First-principles data

Within r2SCAN+rVV10, SrTiO3 (perovskite, 8 f.u.) with 1 Sc-for-Ti and 1 Ta-for-Ti substitutions (most stable of the configurations tested, unstressed, P1 space group) (remark: not checked against measurements; functionals give different space groups) is found to have an average Sc bond length of 2.062 Å, a minimum Sc bond distance d_min of 2.050 Å, a Sc effective coordination number of 6, a maximum displacement of scandium atoms from their ideal sites of 0.02 Å and a maximum displacement of oxygen atoms from their ideal sites of 0.37 Å.
Within r2SCAN+rVV10, CaTiO3 (perovskite, 8 f.u.) with 1 Sc-for-Ti and 1 Nb-for-Ti substitutions (most stable of the configurations tested, unstressed, P1 space group) (remark: not checked against measurements) is found to have an average Sc bond length of 2.063 Å, a minimum Sc bond distance d_min of 2.054 Å, a Sc effective coordination number of 6, a maximum displacement of scandium atoms from their ideal sites of 0.01 Å and a maximum displacement of oxygen atoms from their ideal sites of 0.57 Å.